Simulation summary

crystal; space group; theory; result
monoclinic (CH8N5)(C4N5); P21, monoclinic; PBEsol; formation energy 0.04 eV per atom
orthorhombic Nd3FeO6 (neodymium iron oxide); Cmc21, orthorhombic; r2SCAN; volume 15.0 Å³ per atom
orthorhombic intermetallic HoFeCo; Imma, orthorhombic; r2SCAN+rVV10; formation energy -0.13 eV per atom
tetragonal LaRuSi3 (lanthanum ruthenium silicide); I4mm, tetragonal; r2SCAN; "density 5.95 g/cm³; energy above competing phases 5 meV/atom; cohesive energy 5.57 eV/atom; states at Fermi level 0.37 per eV per atom"